Calculated properties

Formula	Theory	Remark	Log10 of the desorption rate constant in s⁻¹ (200 °C)	Log10 of the desorption rate constant in s⁻¹ (300 °C)	Log10 of the desorption rate constant in s⁻¹ (400 °C)
C2H6 adsorbed on Mo(110)	detailed balance with unit sticking on rev-vdW-DF2	this method missed its lab check on binding energies	11.6	12.0	12.2